Calculated properties

Within transition-state theory on r2SCAN-D4//PBE0-D3(BJ), the gas-phase reaction Ti(C5Me5)H(OMe)2 → Ti(C5Me5)(OMe) + MeOH (remark: not checked against measurements; the saddle lies below the separated products; the program warned about an electronic state; the products need a change of spin) is found to have a log10 of the high-pressure rate constant in s⁻¹ (300 °C) of -7.5.

Within r2SCAN+rVV10, a C atom (in C4H10AlO3; bonded to 3 H and C) of the adsorbed product of the step O-AlEt2* + O3 → O-AlEt(CH2CH2-OOOH)* (earlier: AlEt3 monomer binds at O-H and loses Et as C2H6) on hydroxylated α-Al2O3(0001), with 15.3 bridging OH per nm² (coverage 0.73 per nm²) (remark: the product may have lower forms) is found to have a shortest bond length C-H of 1.09 Å, a longest bond length C-H of 1.10 Å, a bond length C-C of 1.54 Å and a height above the adsorbate-free surface's top heavy atom of 3.1 Å.

Substitutional sulfur on the oxygen site in ZnO (charge +1, spin 1/2, about C1 symmetry, nucleus: O with 4 Zn at 1.96 to 1.98 Å, 3.24 Å from the atom with the most spin) was studied in PBEsol on HSE06 geometries (remark: this charge is never the stable one; not fully relaxed; probably depends on the cell's size; sensitive to the k-mesh), where its quadrupole coupling eQVzz/h of ¹⁷O equals -1.12 MHz and its net spin on the atom (in its Voronoi cell) equals 0.017 electrons.

The recoil ejection of GeH from the surface of Si₀.₅Ge₀.₅(100) with Si–Ge dimers carrying OH on the Si and H on the Ge, the Si end alternating from side to side along the row (kick along the outward normal to the group GeH as a whole, which has 1 Ge-Ge and 2 Ge-Si bonds to the surface and whose Ge lies 2.12 Å below the highest atom, 1.22 nm² cell at 0 K, one trajectory after a recoil of 8.166 eV, the departing fragment being the kicked atoms with any ligands that hung on them, less any that have broken away) was studied in r2SCAN molecular dynamics, where its magnetic moment within the departing fragment's atomic spheres (at 11.8 fs) equals 0.00 μB, its magnetic moment within the departing fragment's atomic spheres (at 23.8 fs) equals 0.00 μB, its magnetic moment within the departing fragment's atomic spheres (at 38.8 fs) equals 0.00 μB, its magnetic moment within the departing fragment's atomic spheres (at 57.32 fs) equals 0.00 μB, its magnetic moment within the departing fragment's atomic spheres (at 82.86 fs) equals 0.58 μB and its magnetic moment within the departing fragment's atomic spheres (at 112.17 fs) equals 0.68 μB.

Tungsten in an interstitial position in bixbyite La₂O₃ was studied in r2SCAN (remark: the spin is unsure; a lower state may be missing), where its unpaired electrons (charge 0) equals 0.0, its local moment on the W atom (charge +5, in its PAW sphere) equals 0.69 μB, its local moment on the W atom (charge +4, in its PAW sphere) equals 1.36 μB, its local moment on the W atom (charge +3, in its PAW sphere) equals 2.14 μB, its local moment on the W atom (charge +2, in its PAW sphere) equals 1.45 μB and its local moment on the W atom (charge +1, in its PAW sphere) equals 0.68 μB.

CH₃OH* dissociation into CH₃O* + H* on the Rh(111) surface at an acac coverage of 1.9 nm⁻² (1.57 nm² cell, acac: acetylacetonate) was studied in harmonic transition-state theory on rev-vdW-DF2 (remark: this method missed its lab check on clean surfaces' barriers; the barrier may be too high, as the path starts above the reactants' lowest state), where its log10 of the forward rate constant in s⁻¹ (200 °C) equals 4.1, its log10 of the forward rate constant in s⁻¹ (300 °C) equals 5.7, its log10 of the forward rate constant in s⁻¹ (400 °C) equals 6.9 and its log10 of the backward rate constant in s⁻¹ (300 °C, per site at unit coverages) equals 5.9.

Within DD-PBE0 on HSE06 geometries, substitutional lithium on the aluminum site neighboring substitutional zinc on the aluminum site in AlN (charge state 0, total spin 3/2, point group approx. Cs) is found to have a net spin on all the Al atoms of 0.01 electrons, a net spin on all the Li atoms of 0.11 electrons, a net spin on all the N atoms of 2.84 electrons and a net spin on all the Zn atoms of 0.04 electrons.

Within HSE06 on r2SCAN geometries, a Ga atom (bonded to 4 O; 2.89 Å from the defect) at an O vacancy holding one H (charge -1; as H on metal; the missing O was bonded to 1 In and 2 Ga; nearest metals Ga at 1.6 Å, In at 1.7 Å, Ga at 2.2 Å, Ga at 3.3 Å and In at 3.4 Å) in a-InGaO (In:Ga = 1:5) (remark: such values missed their lab check; a learned potential made the glass; metals trap two of the electrons, and in HSE06 such forms are almost never as stable as charge +1; includes a lasting rearrangement of the glass) is found to have a quadrupole coupling C_Q of ⁷¹Ga of 7.6 MHz.

Within r2SCAN+rVV10 on rescaled rev-vdW-DF2 geometries, diffusion of N toward the bulk at the Al/Ir-terminated IrAl(110) surface (N coverage 5.9 nm⁻² (3 per cell), least strongly bound atom, lowest-energy adsorption site → lowest-energy subsurface site (depth ≤ 2.15 Å), others stay on the surface) (remark: not checked against measurements; the layer reconstructs the surface, and other reconstructions may be lower; metastable, as a structure with two adatoms bonded lies lower; a lower route may have been missed; the saddle leads to a state with another adatom moved) is found to have an overall barrier (without zero-point energy) of 2.21 eV.

Substitutional boron on the silicon site neighboring substitutional sulfur on the oxygen site in alpha-quartz SiO₂ (P3₂21, #154) (ground-state structure at each charge state q) was studied in r2SCAN (remark: the supercell may bias an open shell's anisotropy; not checked against measurements), where its slope of the formation energy with tensile biaxial strain in the (001) plane (charge 0) equals -61 meV/%, its slope of the formation energy with tensile strain under uniaxial stress along [100] (charge 0, minimum over orientations) equals -76 meV/% and its slope of the formation energy with tensile strain under uniaxial stress along [100] (charge 0, maximum over orientations) equals 17 meV/%.

Ru(EtCp)2 adsorbed on Ru(10-15) precovered with 11.8 H per nm² (1.69 nm² cell) was studied in rev-vdW-DF2 (remark: an adsorbate's ring lies on the surface, and has nearly left its metal; an adsorbed state may be short-lived), where its shortest bond from adsorbate Ru to surface Ru equals 2.71 Å, its shortest bond from adsorbate C to surface Ru equals 2.17 Å, its shortest bond from adsorbate H to surface Ru equals 2.00 Å, its longest C-C bond length within the adsorbate equals 1.54 Å and its longest Ru-C bond length within the adsorbate equals 2.41 Å.

Within RPBE on rescaled r2SCAN geometries, a free-standing 1.08 nm diameter [2-1-10] nanowire of NbSi2 (P6222) (30 atoms per repeat, as Nb10Si20) (remark: partly reconstructed from the ideal cut; functionals differ widely on its moments; its moments gain little, and may vanish with more k-points) is found to have a density of states at the Fermi level of 0.493 states/(eV atom).

Within DD-PBE0 on r2SCAN geometries, an added Ru atom in a-Sc₂O₃ (charge q = 0, average of all cells) (remark: not checked against measurements; a learned potential made the glass) is found to have a barrier to migrate 10 Å from its lowest site of 2.35 eV.

an O vacancy with added 2 H near the interface of SiO2 on Si(001) (model 3) (at a depth of 0.3 Å in the Si from interface 1) was studied in r2SCAN (remark: one site in one model; shallow levels aren't counted), where its stable charge across the gap of Si equals 0.00 e.

Within r2SCAN on HSE06 geometries, substitutional manganese on the silicon site in 3C-SiC (F4̄3m, #216) (3C polytype, charge -1, spin 2, about Cs symmetry, nucleus: C with 3 Si at 1.83 to 1.86 Å and 1 Mn at 2.01 Å, 2.01 Å from the atom with the most spin) is found to have a net spin on the atom (in its Voronoi cell) of -0.018 electrons.

Within HSE06 ΔSCF on r2SCAN+rVV10 geometries, a surface O atom (bonded to H and Zr; accepting an H bond from O; 0.4 Å above the adsorbate-free surface's top heavy atom) beside intact adsorbed MeSO3H on monoclinic ZrO₂(1̄11) hydroxylated to 4.5 bridged OH groups/nm² (adsorbed at a surface density of 0.75 × 10¹⁴ per cm²) (remark: its lab check passed, but had no case like this; at best metastable, as a reacted form is lower; a bond of the surface opens) is found to have a core-level O 1s binding energy (from the vacuum level of the adsorbate-free surface, calibrated to one measured line) of 535.34 eV and a core-level O 1s binding-energy shift (relative to the substrate's own line) of 0.70 eV.

PH₃ on an initially clean (110) surface of InAs (non-dissociative adsorption, θ = 0.64 nm⁻²) was studied in rev-vdW-DF2//r2SCAN+rVV10 (remark: the same calculation in r2SCAN+rVV10 missed its lab check), where its adsorption energy (negative if bound) equals -0.56 eV.

an O vacancy near the interface of orthorhombic Hf0.5Zr0.5O2(100) on amorphous Al2O3 (1.9 Å into the amorphous Al2O3 from interface 2, at a site bonded to 3 Al, Fermi level at the VBM of orthorhombic Hf0.5Zr0.5O2, against O2 molecules) was studied in HISS (remark: one site in one model; a lower structure may be missing; not checked against measurements), where its formation energy (charge +2) equals -2.08 eV.

the reaction AlH3(N(CH3)3)* → AlH2(N(CH3)3)* + H* on Ir(111) precovered with 3.1 acac per nm² (1.61 nm² cell, acac: acetylacetonate) was studied in optB88-vdW//rev-vdW-DF2 (remark: the same calculation in rev-vdW-DF2 missed its lab check on clean surfaces' barriers; the layer has a lower arrangement that the search missed; the layer rearranges into a higher form than its reference, and a lower one may exist; the search may have missed a lower arrangement of the layer; the clean surface's cell may differ in width), where its energy of the transition state less that on the clean surface, both relative to the gas equals 1.11 eV.

Within RPBE on r2SCAN+rVV10 geometries, a shorted capacitor of polar (Pca21) Hf0.5Zr0.5O2 (001) on Ti-ended TiN(111) and under Ir(111) (8 cation planes thick, ordered alloy, rock-salt TiN and fcc Ir strained to fit the film, abrupt single-domain model, polarization counted from cubic fluorite, polarized away from the top interface) (remark: not checked against measurements; the top electrode is strained by up to 6.9%; the film became distorted at an interface) is found to have an out-of-plane electric field in the film (negative if it opposes the polarization) of -8.3 MV/cm.

an extra O atom in amorphous W4N (in one cell, at the highest saddle of the easiest endless path, with nearby atoms W 1.91, W 1.99, W 2.04 Å away, without zero-point energy) was studied in r2SCAN (remark: not checked against measurements; a most stable site has a host atom moved to another place, and a lower one may have been missed; for H in metallic glasses such barriers are mostly above the measured ones; a learned potential made the glass), where its activation energy of diffusion equals 2.47 eV.

Within LAK on r2SCAN geometries, Re-doped β-Ga₂O₃ (C2/m, 8.33% of Ga sites substituted, 3.2×10²¹ cm⁻³) (dopants: neutral and periodic, site neighbors: 6 O, lattice: undoped r2SCAN, SOC: off) (remark: not checked against measurements; dopant states pin the Fermi level, so the carrier count is an estimate) is found to have a theoretical mean energy of the majority-spin Re d level in the gap (above the valence band edge) of 2.67 eV, a theoretical bottom of the majority-spin Re d level in the gap (above the valence band edge) of 2.35 eV, a theoretical top of the majority-spin Re d level in the gap (above the valence band edge) of 3.07 eV, a filling of the majority-spin Re d level in the gap of 100 % and a share on Re of the majority-spin Re d level in the gap of 78 %.

Within r2SCAN, interphase-boundary diffusion of F along coincidence-matched Mo(110)/Ti-terminated TiN(111) (14:13 surface unit cells, twist angle 0.8°, in-plane strain in TiN of 0.2% and -2.7%) (remark: this method missed its lab check; an idealized interface) is found to have an energy of the substitutional F above the most stable state of F there of 1.27 eV and an energy of the interstitial F above the most stable state of F there of 0.00 eV.

Within r2SCAN+rVV10//rev-vdW-DF2, CHCCHCC on Al/Ru-terminated RuAl(110) (remark: the same calculation in rev-vdW-DF2 missed its lab check; the slab's lower magnetic state isn't used) is found to have a formation energy (against CH4(g) and H2(g)) of 6.29 eV.